{"compound": "C at the asymmetric 104° grain boundary (2 -3 5)/(-1 0 -1) in MnP-type NiSi", "system": "energetically lowest configuration sampled, 3.16 solute atoms per square nanometre", "method": "RPBE", "remark": "not checked against measurements; the solute changed the boundary's structure; a lower structure may exist; may depend on the cell's size", "mean E_seg per solute atom (vs. most stable site in bulk NiSi, negative = bound) [eV]": -1.99}